Calculated properties

Calculations on a neutral O vacancy (next to 1 Hf and 2 Sn) in Sn2HfGeO8 (P-4m2, tetragonal) (24-atom cell, from the pure elements) with MS2 (remark: doubtful: it includes the strain energy of another functional's geometry) yield an E_form of 4.41 eV.

With DFT (LDA), we obtain for N at the O position (site 15 of 15) in Al10Ge2O19 (Cmc2_1, orthorhombic) (1 in 38) (remark: doubtful) a calculated largest spacing between adjacent energy levels near the Fermi level of 1.017 eV.

Calculations on neutral antisite Pt on the Y sublattice (site 2 of 2) in Pt12TaY3 (P4/mmm, tetragonal) (32-atom cell) with DFT-r2SCAN yield a mean outward displacement of first-shell atoms from the defect site of -0.041 angstrom and a max. displacement of host atoms of 0.124 angstrom.

With HSEsol, we obtain for Ag3Pt2Sc3(10-10) (P-62m, hexagonal) (12.5 Å film) a work function φ of 3.64 eV.